crystal, space group, case, theory, carbon-13 contact hyperfine coupling [MHz], ¹³C anisotropic hyperfine parameter b (A∥ = a + 2b) [MHz], N↑ − N↓ in the atom's Voronoi cell [electrons]
4H-SiC, P63mc, "interstitial Pt, 4H polytype, charge +1, spin 1/2, about C1 symmetry, nucleus: C with 3 Si at 1.79 to 2.17 Å and 1 Pt at 1.93 Å, with the most spin", PBEsol on HSE06 geometries, 62.1, 37.3, 0.407
C, Fd-3m, "Co on C's site, charge 0, spin 1/2, about C2v symmetry, nucleus: C with 3 C at 1.51 to 1.52 Å and 1 Co at 1.75 Å, 1.75 Å from the atom with the most spin, mean of 2 alike", DD-PBE0 on HSE06 geometries, -15.0, -1.25, -0.011